Simulation summary

Formula  Symmetry  System  Functional  Remark  Result
rutile SnO2  P42/mnm  Mg on Sn's site, charge +1, spin 3/2, about Cs symmetry, nucleus: O with 2 Sn at 2.16 to 2.18 Å and 1 Mg at 2.22 Å, with the most spin, mean of 3 alike  PBEsol on HSE06 geometries  a lower, rearranged state exists; the ground state is unsure; not a gapped ground state in this method  ¹⁷O hyperfine coupling (A_xx + A_yy + A_zz)/3 -7.53 MHz; oxygen-17 anisotropic hyperfine constant b, defined by A∥ = a + 2b -27.9 MHz; eQV_zz/h at the ¹⁷O nucleus -6.44 MHz; N↑ − N↓ in the atom's Voronoi cell 0.619 electrons
monoclinic HfO₂  -  complex formed by hafnium-site silicon and interstitial nitrogen, charge 0, spin 1/2, about C1 symmetry, nucleus: O with 1 N at 1.33 Å and 2 Hf at 2.14 to 2.15 Å, 1.33 Å from the atom with the most spin  HSE06  this charge is never the stable one  ¹⁷O hyperfine coupling (A_xx + A_yy + A_zz)/3 -13.8 MHz; oxygen-17 anisotropic hyperfine constant b, defined by A∥ = a + 2b -32.5 MHz; N↑ − N↓ in the atom's Voronoi cell 0.178 electrons; site-projected net spin of s character (PAW sphere) 0.002 electrons; atomic p spin population ρ_p (PAW sphere) 0.137 electrons
alpha-Al2O3  R-3c  C on Al's site next to a vacancy of Al, charge -1, spin 1/2, about C1 symmetry, nucleus: O with 3 Al at 1.87 to 1.94 Å, with the most spin  PBEsol on HSE06 geometries  -  ¹⁷O hyperfine coupling (A_xx + A_yy + A_zz)/3 -25.6 MHz; oxygen-17 anisotropic hyperfine constant b, defined by A∥ = a + 2b -81.3 MHz; eQV_zz/h at the ¹⁷O nucleus -7.40 MHz; N↑ − N↓ in the atom's Voronoi cell 0.529 electrons
monoclinic Ga₂O₃  -  gallium-site copper, charge +1, spin 3/2, on the Ga site with 6 O at a mean 2.00 Å, about Cs symmetry, nucleus: O with 2 Ga at 1.93 Å and 1 Cu at 2.03 Å, 2.03 Å from the atom with the most spin  r2SCAN on HSE06 geometries  in a test radical the isotropic part was over 25% off the all-electron value  ¹⁷O hyperfine coupling (A_xx + A_yy + A_zz)/3 -47.1 MHz; oxygen-17 anisotropic hyperfine constant b, defined by A∥ = a + 2b -25.1 MHz
low quartz (SiO₂)  -  complex formed by silicon-site boron and oxygen-site nitrogen, charge 0, spin 1, about C1 symmetry, nucleus: O with 2 Si at 1.59 to 1.62 Å, 2.63 Å from the atom with the most spin  DD-PBE0 on HSE06 geometries  the ground state is unsure; HSE06, which gave the structure, may spread the hole too far  ¹⁷O hyperfine coupling (A_xx + A_yy + A_zz)/3 -7.35 MHz; oxygen-17 anisotropic hyperfine constant b, defined by A∥ = a + 2b -2.15 MHz; eQV_zz/h at the ¹⁷O nucleus -5.39 MHz; N↑ − N↓ in the atom's Voronoi cell 0.025 electrons
ZnGaInO₄  No. 10  complex formed by a gallium-on-zinc antisite defect and oxygen-site nitrogen, Ga and Zn ordered in rows, charge +1, spin 1/2, on the O site with 2 Ga and 2 Zn at a mean 2.03 Å, about Cs symmetry, nucleus: O with 2 Ga at 1.89 to 2.17 Å and 2 Zn at 1.96 to 1.99 Å, 2.79 Å from the atom with the most spin, mean of 2 alike  HSE06  -  ¹⁷O hyperfine coupling (A_xx + A_yy + A_zz)/3 -11.3 MHz; oxygen-17 anisotropic hyperfine constant b, defined by A∥ = a + 2b -5.53 MHz; N↑ − N↓ in the atom's Voronoi cell 0.029 electrons; site-projected net spin of s character (PAW sphere) 0.002 electrons; atomic p spin population ρ_p (PAW sphere) 0.026 electrons
alpha-quartz GeO2  P3121  vacancy of Ge, charge -3, spin 1/2, about C1 symmetry, nucleus: O with 2 Ge at 1.74 to 1.91 Å, part of the defect, 3.72 Å from the atom with the most spin  HSE06  this charge is never the stable one  ¹⁷O hyperfine coupling (A_xx + A_yy + A_zz)/3 -0.01 MHz; oxygen-17 anisotropic hyperfine constant b, defined by A∥ = a + 2b -0.23 MHz; eQV_zz/h at the ¹⁷O nucleus -5.99 MHz; electric field gradient asymmetry parameter 0.82; N↑ − N↓ in the atom's Voronoi cell 0.000 electrons
HfZrO4  Pc  interstitial N, polar orthorhombic phase, Hf and Zr in alternate (001) planes, charge -2, spin 1/2, about C1 symmetry, nucleus: O with 2 Zr at 2.03 to 2.61 Å and 2 Hf at 2.08 to 2.15 Å, 2.55 Å from the atom with the most spin  DD-PBE0 on HSE06 geometries  this charge is never the stable one  ¹⁷O hyperfine coupling (A_xx + A_yy + A_zz)/3 -11.3 MHz; oxygen-17 anisotropic hyperfine constant b, defined by A∥ = a + 2b -4.07 MHz; N↑ − N↓ in the atom's Voronoi cell 0.024 electrons